Computed values

Formula & Symmetry & Functional & Result \\
\hline
trigonal GaSiTe$_3$ & P-31m, trigonal & HSE06+SOC & S (undoped, 300 K) 79 uV/K; S (undoped, 600 K) -37 uV/K; S (undoped, 900 K) -94 uV/K \\
wurtzite gallium monophosphide & P6$_3$mc, hexagonal & r2SCAN+SOC & undoped thermopower at 900 K with ∇T along a -464 uV/K; undoped thermopower at 900 K with ∇T along c -308 uV/K \\
chalcopyrite ZnSnP2 & I-42d & HSE06+SOC & undoped thermopower at 900 K with ∇T along a -364 uV/K; undoped thermopower at 900 K with ∇T along c -324 uV/K \\
BaCuN & C2/c & HSE06+SOC & S (undoped, 300 K) -551 uV/K; S (undoped, 600 K) -340 uV/K; S (undoped, 900 K) -263 uV/K \\